formula & space group & system & theory & strain energy E_s [meV/atom] & average in-plane stress (tensile positive) [GPa] \\
\hline
In4S3Se3 & P2/m & +3% biaxial strain in the (001) plane, other dimensions held & PBE+D3(BJ) & 17.28 & 3.588 \\
CaCO3 & Pnma, No. 62 & under biaxial strain of +0.8% in the (001) plane & SevenNet-0+D3(BJ) (machine-learned potential) & 0.373 & 0.594 \\